Calculated properties

α-cristobalite SiO2(101) with 4.9 single silanols per nm², band of the bend of OH bonded to B (mixed with the B-O stretch of OH bonded to B; one mode per cell) at the reacting site after the step B-O-H* + Hf(NMe2)4 → B-O-Hf(NMe2)3* + HNMe2 (earlier: BCl3 binds at O-H and loses Cl as HCl, then H2O replaces the grafted group's Cl with OH, releasing HCl (twice)), 1.6 nm² cell
functional: r2SCAN+rVV10
remark: not checked against measurements; the product may have lower forms
infrared band strength per cell for out-of-plane polarisation: 1.2 km/mol

amorphous InGaZnO4 with 6.9 OH per nm², band of the bend of OH bonded to two Zn (one mode per cell) at the reacting site after the step O-H* + O-MoO2Cl* → (O)2MoO2* + HCl (earlier: MoO2Cl2 binds at O-H and loses Cl as HCl), 1.2 nm² cell
functional: r2SCAN+rVV10
remark: not checked against measurements; one small patch, and a learned potential made the glass; the product may have lower forms
infrared band strength per cell for out-of-plane polarisation: 5.2 km/mol

otherwise H-covered Si(110), band of the wag of BH2 bonded to two Ge (one mode per cell) at the reacting site after the step B2H6(g) → BH3* + BH3(g) (at two bonded surface atoms (bare Ge and bare Ge)), 1.3 nm² cell
functional: GGA-PBEsol
remark: not checked against measurements; the product may have lower forms; rough, from few k-points
IR band intensity per simulation cell (sum over both field directions parallel to the surface): 130 km/mol

clean (111) surface of iridium, band of the umbrella of CH3 bonded to Si (3 modes per cell) at the reacting site after the step SiHMe3 → SiMe3* + H*, slab model with a cell area of 1.0 nm²
functional: GGA-PBEsol
remark: not checked against measurements; the product may have lower forms
infrared band strength per cell for out-of-plane polarisation: 4.6 km/mol

(0001) surface of β-Si$_3$N$_4$ bearing 6.0 NH$_2$ and 6.0 NH per square nanometer, band of the antisymmetric Si-N stretch of NH bonded to two Si (one mode per cell) at the reacting site before the step Mo(CO)6 → Mo(CO)5* + CO, slab model with a cell area of 1.5 nm²
functional: GGA-PBEsol
remark: not checked against measurements; less sure, as it couples to atoms that were held; rough, from few k-points
IR band intensity per simulation cell (sum over both field directions parallel to the surface): 410 km/mol

Ru(0001), with a quarter layer of O in hcp hollows (2×2), band of the antisymmetric C-H stretch of CH3 bonded to Pt (4 modes per cell) at the reacting site after the step Pt(MeCp)Me3 → Pt(MeCp)Me2* + Me*, 1.0 nm² cell
functional: rev-vdW-DF2
remark: not checked against measurements; the product may have lower forms
infrared band strength per cell for out-of-plane polarisation: 8.8 km/mol

clean (110) surface of molybdenum, band of the rock of CH3 bonded to C (mixed with the C-C stretch of CH3 bonded to C; the 3rd highest in wavenumber of 3 such; 2 modes per cell) at the reacting site after the step AlMe2(OiPr) → AlMe(OiPr)* + Me*, slab model with a cell area of 1.1 nm²
functional: rev-vdW-DF2
remark: not checked against measurements; the product may have lower forms
infrared band strength per cell for out-of-plane polarisation: 5.5 km/mol